First-principles data

At the DFT (PBEsol) level, CoCuAl (I4mm) shows a wavenumber of the lowest-lying optical phonon at the Brillouin zone centre (negative if imaginary) of 210.1 cm-1.